DFT results

At the ωB97X-D3(BJ) level, the transition state of the gas-phase ligand exchange Mo(CH2CHCH2)Cp(CO)2 + Zn(C2H5)2 → Mo(C2H5)Cp(CO)2 + Zn(CH2CHCH2)(C2H5) (singlet path, step 1 of 2) shows a d(Zn–C) for the bond formed by the reaction of 2.69 Å and a Zn–C Mayer BO (bond made in the reaction) of 0.25.

According to ωB97X-D3(BJ), gaseous ZnMe(OSiH3) (name: methyl(siloxo)zinc) has a Zn–C separation of 1.919 Å, a Zn–O separation of 1.773 Å and a θ_C-Zn-O of 178 deg.

According to ωB97X-D3(BJ), gaseous ZnMe2(NCMe)⁻ (doublet, anion of: (acetonitrile)dimethylzinc) (remark: the ion is at best metastable) has a Zn–C distance (center to ligand) of 2.023 Å, a Zn–N separation of 1.996 Å, a bond angle ∠(C–Zn–C) of 136 deg and a θ_C-Zn-N of 112 deg.

At the ωB97X-D3(BJ) level, gaseous Zn(iPr)2⁺ (doublet, cation of: diisopropylzinc) shows a Zn–C distance (center to ligand) of 2.079 Å and a bond angle ∠(C–Zn–C) of 179 deg.

According to ωB97X-D3(BJ), gaseous ZnMe(NHtBu) (name: (tert-butylamido)(methyl)zinc) has a Zn–C distance (center to ligand) of 1.932 Å, a Zn–N separation of 1.815 Å and a θ_C-Zn-N of 180 deg.

According to ωB97X-D3(BJ), gaseous ZnMe(SH)⁻ (doublet, anion of: methyl(sulfanyl)zinc) has a Zn–C separation of 2.034 Å, a Zn–S separation of 2.328 Å and a θ_C-Zn-S of 120 deg.

According to PBE0-D3(BJ), gaseous ZnEtCl has a r(Zn-C) between the central atom and the ligand of 1.925 Å, a r(Zn-Cl) between the central atom and the ligand of 2.094 Å, an IAO partial charge of the central Zn atom of 1.21 e and a QTAIM charge on the central Zn of 0.91 e.

At the ωB97X-D3(BJ) level, gaseous ZnMe(OiPr)⁺ (doublet, cation of: isopropoxo(methyl)zinc) shows a Zn–C distance (center to ligand) of 1.913 Å, a Zn–O separation of 1.929 Å and a θ_C-Zn-O of 178 deg.

According to ωB97X-D3(BJ), gaseous ZnEtF⁺ (doublet, cation of: ethylfluorozinc) has a Zn–C distance (center to ligand) of 2.110 Å, a Zn–F separation of 1.723 Å and a θ_C-Zn-F of 177 deg.

At the ωB97X-D3(BJ) level, the transition state of the gas-phase ligand exchange Pt(MeCp)(CH3)3 + Zn(C2H5)2 → Pt(C2H5)(MeCp)(CH3)2 + Zn(C2H5)(CH3) (singlet path) shows a forming Zn–C bond length of 2.61 Å and a MBO of the forming Zn–C bond of 0.16.

At the ωB97X-D3(BJ) level, gaseous ZnMe(NEtMe)⁻ (doublet, anion of: (ethylmethylamido)(methyl)zinc) (remark: the ion is at best metastable) shows a Zn–C distance (center to ligand) of 2.032 Å, a Zn–N separation of 1.927 Å and a θ_C-Zn-N of 122 deg.

According to ωB97X-D3(BJ), the pre-reaction complex of the gas-phase ligand exchange AlH(CH3)2 + Zn(C2H5)2 → AlH(C2H5)(CH3) + Zn(C2H5)(CH3) (singlet) has a d(Zn–C) for the bond formed by the reaction of 3.71 Å and a Zn–C Mayer BO (bond made in the reaction) of 0.00.

At the ωB97X-D3(BJ) level, gaseous ZnMe(NHMe) (name: methyl(methylamido)zinc) shows a Zn–C distance (center to ligand) of 1.930 Å, a Zn–N separation of 1.814 Å and a θ_C-Zn-N of 180 deg.

At the PBE0-D3(BJ) level, gaseous ZnMe(SiH3) shows a r(Zn-C) between the central atom and the ligand of 1.936 Å, a r(Zn-Si) between the central atom and the ligand of 2.356 Å, an IAO partial charge of the central Zn atom of 1.07 e and a QTAIM charge on the central Zn of 0.55 e.

According to ωB97X-D3(BJ), gaseous Zn(CH2SiMe3)Cl (name: chloro(trimethylsilylmethyl)zinc) has a Zn–C distance (center to ligand) of 1.922 Å, a Zn–Cl separation of 2.107 Å and a θ_C-Zn-Cl of 178 deg.

According to ωB97X-D3(BJ), an intermediate species in the vapor-phase ligand exchange of B(CH3)3 with Zn(C2H5)2 producing B(CH2CH3)(CH3)2 and Zn(C2H5)(CH3) (singlet, with both the old and the new bonds) has a d(Zn–C) for the bond formed by the reaction of 2.27 Å and a Zn–C Mayer BO (bond made in the reaction) of 0.30.